When CdBe2S2Se (Imm2) is calculated with r2SCAN, the ρ is 4.135 g cm⁻³, the mean distance to the closest neighbouring atom is 2.201 Å, the unit cell dimension a is 3.650 Å, the unit-cell edge length b is 11.31 Å, the c-axis lattice parameter is 5.323 Å and the Be-site bond length averaged over the 4 nearest neighbours is 2.170 Å. Experiment gives BaMoO4 (scheelite, I41/a) a density of 4.975 g/cm³. When barium molybdate (BaMoO4) (I41/amd) is calculated with r2SCAN, the ρ is 4.304 g cm⁻³, the mean distance to the closest neighbouring atom is 1.927 Å, the unit cell dimension a is 8.012 Å, the c-axis lattice parameter is 7.146 Å and the shortest Mo–X distance (X any atom) is 1.773 Å. When CaTl2Te4 (Cccm) is calculated with r2SCAN, the ρ is 6.426 g cm⁻³, the mean distance to the closest neighbouring atom is 2.945 Å, the unit cell dimension a is 7.321 Å, the unit-cell edge length b is 11.56 Å, the c-axis lattice parameter is 11.71 Å and the Tl-site bond length averaged over the 4 nearest neighbours is 2.918 Å. We ran PBEsol on TiPd2Zn (I4/mmm) and found that its ρ is 9.498 g cm⁻³, its mean distance to the closest neighbouring atom is 2.700 Å, its unit cell dimension a is 3.916 Å, its c-axis lattice parameter is 7.434 Å and its Ti-site bond length averaged over the 12 nearest neighbours is 2.723 Å. When Co4Pd3Pt (I4/mmm) is calculated with r2SCAN, the ρ is 11.72 g cm⁻³, the mean distance to the closest neighbouring atom is 2.651 Å, the unit cell dimension a is 5.347 Å, the c-axis lattice parameter is 7.435 Å, the mean bond length at the Pt site for 12-fold coordination is 2.659 Å and the mean bond length at the Pd site for 12-fold coordination is 2.659 Å. When TiIrCuAl (F-43m) is calculated with r2SCAN, the ρ is 9.863 g cm⁻³, the mean distance to the closest neighbouring atom is 2.624 Å, the unit cell dimension a is 6.061 Å and the Ir-site bond length averaged over the 8 nearest neighbours is 2.624 Å. Experimentally, Al (fcc, Fm-3m) has a density of 2.702 g/cm³ (293 K). When aluminum (Al) (R-3m) is calculated with PBEsol, the ρ is 2.770 g cm⁻³, the mean distance to the closest neighbouring atom is 2.831 Å, the unit cell dimension a is 2.846 Å, the c-axis lattice parameter is 6.917 Å and the average distance from the Al site to its first coordination shell is 2.836 Å. When Al2SSe2 (Imm2) is calculated with r2SCAN, the ρ is 3.324 g cm⁻³, the mean distance to the closest neighbouring atom is 2.282 Å, the unit cell dimension a is 3.831 Å, the unit-cell edge length b is 11.41 Å, the c-axis lattice parameter is 5.576 Å and the Al-site bond length averaged over the 4 nearest neighbours is 2.369 Å. When AgLa2Y (P4mm) is calculated with r2SCAN, the ρ is 6.359 g cm⁻³, the mean distance to the closest neighbouring atom is 3.304 Å, the unit cell dimension a is 3.711 Å and the Ag-site bond length averaged over the 12 nearest neighbours is 3.378 Å. We ran r2SCAN on Sn2HfSiO8 (Cmmm) and found that its ρ is 7.178 g cm⁻³, its mean distance to the closest neighbouring atom is 1.912 Å, its unit cell dimension a is 6.522 Å, its unit-cell edge length b is 6.575 Å, its c-axis lattice parameter is 6.171 Å and its Hf-site bond length averaged over the 6 nearest neighbours is 2.071 Å. When Li2AcAlSe3S (Cm) is calculated with r2SCAN, the ρ is 4.789 g cm⁻³, the mean distance to the closest neighbouring atom is 2.470 Å, the unit cell dimension a is 7.917 Å, the unit-cell edge length b is 9.795 Å, the c-axis lattice parameter is 6.207 Å and the β (conventional cell) is 129.3 °. We ran r2SCAN on ordered In0.875Al0.125Sb (R3m) and found that its ρ is 5.435 g cm⁻³, its mean distance to the closest neighbouring atom is 2.804 Å, its unit cell dimension a is 4.604 Å, its c-axis lattice parameter is 90.12 Å and its Sb-site bond length averaged over the 4 nearest neighbours is 2.819 Å. In the lab, PrCrO3 (perovskite, Pnma) shows a density of 6.949 g/cm³ (from unit-cell volume). When praseodymium chromite (PrCrO3) (R-3c) is calculated with PBEsol, the ρ is 7.155 g cm⁻³, the mean distance to the closest neighbouring atom is 2.030 Å, the unit cell dimension a is 5.469 Å, the c-axis lattice parameter is 12.95 Å and the Pr-site bond length averaged over the 3 nearest neighbours is 2.329 Å. When BeCdGe2Bi4 (I-4) is calculated with r2SCAN, the ρ is 7.288 g cm⁻³, the mean distance to the closest neighbouring atom is 2.649 Å, the unit cell dimension a is 6.306 Å, the c-axis lattice parameter is 12.63 Å and the Ge-site bond length averaged over the 4 nearest neighbours is 2.769 Å. We ran r2SCAN on Sn5SiN8 (Pm) and found that its ρ is 5.700 g cm⁻³, its mean distance to the closest neighbouring atom is 1.947 Å, its unit cell dimension a is 8.483 Å, its unit-cell edge length b is 3.338 Å, its c-axis lattice parameter is 8.631 Å and its β (conventional cell) is 119.0 °. We ran r2SCAN on RuPtGa2 (Fm-3m) and found that its ρ is 12.93 g cm⁻³, its mean distance to the closest neighbouring atom is 2.629 Å, its unit cell dimension a is 6.071 Å and its Pt-site bond length averaged over the 8 nearest neighbours is 2.629 Å.